| crystal | system | theory | remark | ⁹¹Zr quadrupole coupling constant CQ [MHz] |
|---|---|---|---|---|
| baddeleyite (ZrO2) | chlorine replacing oxygen adjacent to scandium replacing zirconium, charge -1, spin 1/2, on the O site with 3 Zr at a mean 2.09 Å, about C1 symmetry, nucleus: Zr with 7 O at 2.07 to 2.28 Å, 3.14 Å from the atom with the most spin | PBEsol on HSE06 geometries | not checked against measurements | -9.45 |